Compound  Case  Functional  Remark  Result
H at an interstitial site in amorphous In-Ga-Zn oxide (In:Ga:Zn = 3:2:1 at. ratio)  mean over sites  HISS  a learned potential made the glass; not checked against measurements  lowest single-hop barrier (charge +1, the proton moves to another O) 0.74 eV
interstitial H in amorphous In-Ga-Zn oxide (In:Ga:Zn = 1:4:1)  mean over sites  HSE06 (relaxed in HSE06)  a learned potential made the glass; not checked against measurements; in r2SCAN it would probably ionise first at some sites; a larger cell would probably lower r2SCAN's barrier at some sites  lowest single-hop barrier (charge -1, from H on metal to a hydroxyl) 1.23 eV
H2 as a molecular interstitial in an amorphous oxide with cation composition In:Ga = 1:1  mean over sites beside voids  DD-PBE0  a learned potential made the glass; not checked against measurements  lowest single-hop barrier (charge 0, from H2 to one H on metal and a hydroxyl) 0.54 eV; lowest single-hop barrier (charge 0, H2 moves to another place) 0.93 eV
an interstitial H2 molecule in amorphous In-Ga-Zn oxide (In:Ga:Zn = 1:3:2)  mean over sites beside voids  HISS  a learned potential made the glass; not checked against measurements  lowest single-hop barrier (charge 0, from H2 to one H on metal and a hydroxyl) 0.95 eV; lowest single-hop barrier (charge 0, H2 moves to another place) 0.93 eV